DFT results

O vacancy plus added NH near the interface between amorphous SiO₂ and the amorphous InGaZnO₄ beneath it, 0.3 Å into the amorphous SiO2 from interface 1
functional: HSE06
remark: one site in one model; the passivant doesn't stay bonded at the defect; this method missed its lab check
14N isotropic hyperfine interaction at the main spin-bearing atom, charge state +5: 10.7 MHz

nitrogen on the oxygen site near the interface of a-HfO₂ on a-InGa₃Zn₂O₈, 1.5 Å into the amorphous InGa3Zn2O8 from interface 1, at a site bonded to 2 Ga + 1 Hf
functional: HSE06
remark: one site in one model; this method missed its lab check
14N isotropic hyperfine interaction at the main spin-bearing atom, charge state +2: 31.8 MHz